First-principles data

r²SCAN gives SnO2 (P42/mnm) with Zr on 3.12% of the Sn sites (8.6×10²⁰ cm⁻³) (periodic array of neutral dopants, at the undoped r2SCAN lattice, site symmetry mmm) (remark: not checked against measurements) a mean nearest-neighbour distance of zirconium of 2.091 Å, a shortest Zr nearest-neighbor distance of 2.086 Å, a longest bond length around Zr of 2.094 Å, a Zr off-center displacement of 0.00 Å and an average bond length of the replaced host atom before doping of 2.064 Å.
r²SCAN gives the P42/mnm phase of SnO2 in which zirconium substitutes for 2.08% of the tin atoms (5.7×10²⁰ dopants per cm³) (periodic array of neutral dopants, at the undoped r2SCAN lattice, site symmetry mmm) (remark: not checked against measurements) a mean nearest-neighbour distance of zirconium of 2.092 Å, a shortest Zr nearest-neighbor distance of 2.087 Å, a longest bond length around Zr of 2.095 Å, a Zr off-center displacement of 0.00 Å and an average bond length of the replaced host atom before doping of 2.064 Å.
r²SCAN predicts that Ia-3 In2O3 containing 1.9×10²¹ Zr atoms/cm³ in place of 6.25% of the In atoms (periodic array of neutral dopants, site beside 6 O, at the undoped r2SCAN lattice, site symmetry 2) (remark: not checked against measurements; another form is close in energy, and other methods may prefer it) has a mean nearest-neighbour distance of zirconium of 2.120 Å, a shortest Zr nearest-neighbor distance of 2.068 Å, a longest bond length around Zr of 2.201 Å, a Zr off-center displacement of 0.01 Å, an average bond length of the replaced host atom before doping of 2.189 Å and a mean lattice strain Δa/a on cell relaxation of 0.290 %.